As6Ru7Zr4(211) surface (space group Im-3m) by r²SCAN -> specific surface energy 1.67 J/m^2
CoOPt2(111) surface (space group C2/m) by r²SCAN -> specific surface energy 1.37 J/m^2
O2V(212) surface (space group P4/nmm) by r²SCAN -> specific surface energy 0.31 J/m^2
C2GdO4Ti4(011) surface (space group Cmcm) by r²SCAN -> specific surface energy 1.85 J/m^2
Pt3Bi5Se (space group P31m), (0001) surface by r2SCAN+D4 -> specific surface energy 0.33 J/m^2
CuO6V2(201) surface (space group P21/c) by r²SCAN -> specific surface energy 0.52 J/m^2
Ba3O4Zn(10-14) surface (space group R-3c) by r²SCAN -> specific surface energy 0.66 J/m^2
Ge10MoNaSe4Te8(10-11) surface (space group P3m1) by r²SCAN -> specific surface energy 0.28 J/m^2
Zr2ON2 (space group C2/c), (10-1) surface by GGA-PBEsol -> specific surface energy 1.53 J/m^2
BeSe2Zn(102) surface (space group I-42d) by r²SCAN -> specific surface energy 0.48 J/m^2
BInLi2S3(101) surface (space group Pnma) by r2SCAN+rVV10 -> specific surface energy 0.37 J/m^2
AlO9V3(10-1) surface (space group C2/c) by r²SCAN -> specific surface energy 0.58 J/m^2
OsSiTe(110) surface (space group Pmn21) by r2SCAN+rVV10 -> specific surface energy 1.29 J/m^2
Sc5Zr5N4 (space group P-3m1), (0001) surface by r²SCAN -> specific surface energy 1.70 J/m^2
NiRhTa6(210) surface (space group Pm-3), no spin by r²SCAN -> specific surface energy 2.98 J/m^2
Ge3MnMoNbZr3(010) surface (space group Imm2) by r²SCAN -> specific surface energy 1.69 J/m^2